Calculated properties

tetragonal ZnLiAsS4 [I-4, no. 82] by r2SCAN with spin–orbit coupling => valence-band spin splitting Δv 0.00 meV, spin-orbit-induced spin splitting in the conduction band 0.00 meV
monoclinic Al3Rh7 [C2/m, no. 12] by DFT-r2SCAN => interband contribution to ε2 at 0.5 eV 110, interband contribution to ε2 at 0.75 eV 77, interband contribution to ε2 at 1 eV 62, interband contribution to ε2 at 1.25 eV 46, interband contribution to ε2 at 1.5 eV 39, interband contribution to ε2 at 2 eV 28
orthorhombic SnAgGeS4 [Imma, no. 74] by DFT-r2SCAN => bandgap calculated with spin–orbit coupling (SOC) 0.00 eV
orthorhombic AlMgBa [Pnma, no. 62] by DFT-r2SCAN => real permittivity ε′ at 633 nm -2.7, imaginary part of the dielectric constant at a wavelength of 633 nm 17